DFT results

CoTiTeO6 (#163)
functional: r2SCAN+U
single-axis rms displacement u_rms (Co, 0 K): 0.043 Å
single-axis rms displacement u_rms (Ti, 0 K): 0.041 Å
single-axis rms displacement u_rms (Te, 0 K): 0.030 Å
single-axis rms displacement u_rms (O, 0 K): 0.053 Å

oP10-CrB4
functional: DFT-r2SCAN
single-axis rms displacement u_rms (Cr, 0 K): 0.031 Å
single-axis rms displacement u_rms (B, 0 K): 0.052 Å

CoSF (#10)
functional: DFT-r2SCAN
single-axis rms displacement u_rms (Co, 0 K): 0.042 Å
single-axis rms displacement u_rms (S, 0 K): 0.045 Å
single-axis rms displacement u_rms (F, 0 K): 0.062 Å

CsTl2MnCl5 (#140)
functional: r2SCAN+U+rVV10
single-axis rms displacement u_rms (Cs, 0 K): 0.050 Å
single-axis rms displacement u_rms (Tl, 0 K): 0.049 Å
single-axis rms displacement u_rms (Mn, 0 K): 0.054 Å
single-axis rms displacement u_rms (Cl, 0 K): 0.069 Å

CaCu5-type YCu5 (P6/mmm)
functional: DFT-r2SCAN
single-axis rms displacement u_rms (Y, 0 K): 0.042 Å
single-axis rms displacement u_rms (Cu, 0 K): 0.044 Å

CaCu3Co4O12 (Im-3)
functional: r2SCAN+U
single-axis rms displacement u_rms (Ca, 0 K): 0.047 Å
single-axis rms displacement u_rms (Cu, 0 K): 0.035 Å
single-axis rms displacement u_rms (Co, 0 K): 0.033 Å
single-axis rms displacement u_rms (O, 0 K): 0.052 Å

Y3SbO7 (#63)
functional: DFT-r2SCAN
single-axis rms displacement u_rms (Y, 0 K): 0.037 Å
single-axis rms displacement u_rms (Sb, 0 K): 0.027 Å
single-axis rms displacement u_rms (O, 0 K): 0.056 Å

perovskite YGaO3 (Pnma)
functional: DFT-r2SCAN
single-axis rms displacement u_rms (Y, 0 K): 0.035 Å
single-axis rms displacement u_rms (Ga, 0 K): 0.035 Å
single-axis rms displacement u_rms (O, 0 K): 0.053 Å

Mg2GaSbN4 (#31)
functional: DFT-r2SCAN
single-axis rms displacement u_rms (Mg, 0 K): 0.049 Å
single-axis rms displacement u_rms (Ga, 0 K): 0.036 Å
single-axis rms displacement u_rms (Sb, 0 K): 0.030 Å
single-axis rms displacement u_rms (N, 0 K): 0.052 Å

YNiSb (F-43m)
functional: DFT-r2SCAN
single-axis rms displacement u_rms (Y, 0 K): 0.037 Å
single-axis rms displacement u_rms (Ni, 0 K): 0.045 Å
single-axis rms displacement u_rms (Sb, 0 K): 0.034 Å

Ag2TiSnS4 (#31)
functional: DFT-r2SCAN
single-axis rms displacement u_rms (Ag, 0 K): 0.059 Å
single-axis rms displacement u_rms (Ti, 0 K): 0.049 Å
single-axis rms displacement u_rms (Sn, 0 K): 0.053 Å
single-axis rms displacement u_rms (S, 0 K): 0.062 Å

Ba2AlGeP (#11)
functional: r2SCAN+rVV10
single-axis rms displacement u_rms (Ba, 0 K): 0.043 Å
single-axis rms displacement u_rms (Al, 0 K): 0.056 Å
single-axis rms displacement u_rms (Ge, 0 K): 0.050 Å
single-axis rms displacement u_rms (P, 0 K): 0.055 Å